Computed values

| formula | case | functional | remark | result |
|---|---|---|---|---|
| the reaction H2O2* → OOH* + H* on Rh(111) precovered with 1.9 (Cp) per nm² | 1.57 nm² cell | harmonic transition-state theory on RPBE//rev-vdW-DF2 | may be too fast, as any rise to the separated fragments isn't counted; a reactant or product has no intact minimum; further bonds break past the saddle | log10 of the rate constant of the forward reaction in s⁻¹ at 200 °C 8.2; log10 of the rate constant of the forward reaction in s⁻¹ at 300 °C 9.0; log10 of the rate constant of the forward reaction in s⁻¹ at 400 °C 9.6 |
| amorphous InGaO_x (In/Ga = 2/1) | In atom (bonded to 5 O at 2.11 to 2.28 Å), defect-free, quenched sample 4 | r2SCAN | such values missed their lab check, which had only other elements; a learned potential made the glass | quadrupole coupling constant C_Q of ¹¹⁵In 203 MHz; EFG asymmetry parameter η 0.71 |
| Si(100)-(2×1):H,OH with one of each on every dimer and all OH along the same edge of the row | N atom (in C6H19AlN3; bonded to H, 2 C and Al) of reacted Al(NMe2)3 (turned into C6H19AlN3 (with H from the slab, on O)), coverage 0.85 per nm² | HSE06 ΔSCF on r2SCAN+rVV10 geometries | its lab check passed, but had no case like this; the surface is metastable, as it has a lower form; other products may be lower | N 1s BE (vs. E_vac of the adsorbate-free surface, one-point calibration to experiment) 405.88 eV |
| breaking of the In-P bond in a cluster model of InP, In(OH)₂(H₂O)-PH₂, on reaction with OH⁻ in the aqueous phase | 3 further explicit waters, etchant at 1 mol/L, hydrolysis | ωB97M-V/SMD//B3LYP-D4 | this method missed its lab check; the metal has fewer neighbors than in many solids, so may react far more easily than its film; the metal may hold too few waters; ωB97M-V's barriers on metals are below measured ones | ΔG‡ component at 25 °C from the electronic energy in vacuum 109.4 kJ/mol; implicit-solvent correction to the activation free energy at 25 °C -1.4 kJ/mol; ΔZPVE term in ΔG‡ (25 °C) -4.7 kJ/mol; thermal enthalpy correction to ΔG‡ (excluding ZPE) at 25 °C -0.6 kJ/mol; entropy correction (-TΔS) to the Gibbs activation energy at 25 °C 1.3 kJ/mol |